At the r²SCAN+rVV10 level, triclinic MnSeSN3Cl2 [P-1] shows a hole mass (harmonic mean over directions) of 1.678 m_e and a largest spin moment on one atom of 2.522 μB.
According to DFT (r2SCAN), rhombohedral titanium niobium vanadium nitride Ti3Nb2V2N7 [R3m] ((0001) in-plane biaxial strain of +0.75%) has a lattice constant a of 3.020 Å, a lattice constant c of 51.54 Å, a density of 6.476 g/cm³, a mean distance to the nearest neighbour of 2.114 Å, a shortest distance from V to its first shell of neighbours of 2.079 Å and a longest distance from V to its first shell of neighbours of 2.096 Å.